Simulation summary

Ga₂In₃LiRh₄ (space group Cmmm, #65), (100) surface by DFT (r2SCAN) => work function φ 3.72 eV
FrLi2Al6Sb3Te6 (space group P-4m2) by hybrid DFT (HSE06) => calculated minimum direct band gap 1.77 eV, calculated fundamental gap including spin–orbit effects 1.59 eV
CsHf₂Sc₅Te₁₂ (space group C2/m, #12) by r2SCAN+rVV10 => incompressibility 24 GPa
AlNbPt (space group Cmcm, #63), (101) surface by DFT (r2SCAN) => work function φ 4.41 eV
kyanite (Al₂O₅Si) (space group P1̄, #2) by DFT (r2SCAN) => E_form -3.22 eV per atom [observed: formation enthalpy -2594.3 kJ/mol (kyanite, 298 K)]
AlCMn₂ (space group P6₃/mmc, #194), (101̄2) surface by DFT (r2SCAN) => γ_surf 1.86 J/m²
Ag₃As (space group Pmmn, #59) by DFT (r2SCAN) => E_form 0.09 eV per atom
SbSc₅Te₅ (space group C2/m, #12), (101) surface by r2SCAN+rVV10 => work function φ 3.85 eV
Cu₂O₄Sr (space group I4₁/a, #88) by DD-r2SCANH with spin-orbit coupling => calculated VBM–CBM gap 2.15 eV
Mn₄N₅Sc (space group R3̄m, #166), V_N[0], μ_N at the N-rich limit by DFT (r2SCAN) => formation energy 0.61 eV
CaHfSc₂Te₆ (space group C2/m, #12) by hybrid DFT (HSE06) => calculated minimum direct band gap 1.88 eV
CsTi28B32O8N8 (space group P3m1) by r2SCAN+rVV10 => net spin moment 0.00 μB per atom
Mg3Ni2Al (space group Fd-3m) by DFT (r2SCAN) => mass density 3.87 g cm⁻³, ΔE vs. competing phases -32 meV atom⁻¹, cohesive energy per atom 3.32 eV per atom, D(EF) 0.43 per eV per atom
Ba₂Cu₃Ir₅Sc₈ (space group I4/mmm, #139) by DFT (PBEsol) => net spin moment 0.00 μB per atom
Ni2SbTe2 (space group P63/mmc) by DFT (r2SCAN) => incompressibility 38 GPa
FIrO₁₅Pt₇ (space group R3, #146), (21̄1̄6) surface by DFT (r2SCAN) => γ_surf 1.52 J/m²
O₃RaSc (space group Pm3̄m, #221) by DFT (r2SCAN) => incompressibility 124 GPa
AsHf₁₂Li₂₄N₂₃ (space group R3, #146), V_N[0], μ_N at the N-rich limit by DFT (r2SCAN) => formation energy 4.37 eV
CaGeO₆W (space group Pna2₁, #33) by TASK => calculated Eg,dir^TASK − Eg,fund^TASK 0.11 eV
KThPt4 (space group P6/mmm) by DFT (r2SCAN) => net spin moment 0.00 μB per atom
Ta3WNi2N (space group P4mm), (111) surface, no spin by DFT (r2SCAN) => γ_surf 2.68 J/m²
Bi₈Rh₅ (space group C2/m, #12), (100) surface by r2SCAN+rVV10 => γ_surf 0.69 J/m²
O₇PbTa₂ (space group C2/c, #15) by DFT (r2SCAN) => incompressibility 124 GPa
BaCuFeGe₂Ni (space group P6̄m2, #187) by DFT (r2SCAN) => shear modulus 37 GPa, E 96 GPa
GaHf₄N₂PbTl (space group P3m1, #156) by DFT (r2SCAN) => incompressibility 111 GPa
Zr5Pt2In4 (space group Pnnm) by DFT (r2SCAN) => E_form -0.71 eV per atom
BaTa2MoO6 (space group P-62m), (0001) surface by DFT (r2SCAN) (remark: may be polar) => γ_surf 1.38 J/m²
CsScSe₂ (space group R3m, #160) by DFT (r2SCAN) => incompressibility 42 GPa
AgO₃Sb (space group Cmce, #64) by SCAN => E_form -1.07 eV per atom
B₁₂Hg₂Ta₃Ti₄ (space group P3̄m1, #164) by DFT (r2SCAN) => mass density 9.68 g cm⁻³, ΔE vs. competing phases 100 meV atom⁻¹, cohesive energy per atom 6.43 eV per atom, D(EF) 0.29 per eV per atom
SrCaCuO2I2 (space group Cmcm) by r2SCAN+U+rVV10 => net spin moment 0.00 μB per atom
Mo₈SbSi₁₅ (space group P4mm, #99) by DFT (r2SCAN) => mass density 6.59 g cm⁻³, ΔE vs. competing phases 75 meV atom⁻¹, cohesive energy per atom 5.27 eV per atom, D(EF) 0.14 per eV per atom